Simulation summary

C15 LaNi2 [Fd-3m]; DFT-LDA; density of states within about 0.2 eV of the Fermi level 0.571 states/eV per atom
Ba2Cu2PSb [P-6m2], +2% biaxial strain in the (0001) plane, other dimensions held; DFT (PBEsol); mean in-plane stress, positive in tension 2.594 GPa
RuCo2NiSi8 [P4/mmm], at 4 GPa; PET-MAD-S 1.6 (machine-learned potential); volume 12.9 Å³ per atom
Ti3Ag [Pm-3m], +2% biaxial strain in the (001) plane; DFT (PBEsol) (remark: doubtful: differences from other cells or methods may come from unequal k-meshes, smearings or other settings); largest spin moment on one atom 0.001 μB
SnPbGe2 [R3m]; revTPSS; theoretical band gap 0.00 eV
delafossite copper indium oxide, +2% biaxial strain in the (0001) plane, other dimensions held; DFT (PBE); energy relative to the unstrained cell 6.066 meV/atom
rock-salt PbSe [Fm-3m]; MACE-MPA-0 (machine-learned potential) (remark: without LO-TO splitting); highest zone-center phonon 41 cm⁻¹; vs observed: zone-centre TO phonon = 5.4 meV (far-infrared reflection)
Pt2GeSi [P4/mmm], on the lattice of Ni2GeSi; DFT (PBE); density of states within about 0.2 eV of the Fermi level 0.341 states/eV per atom; mean Fermi velocity 8.624 10⁵ m/s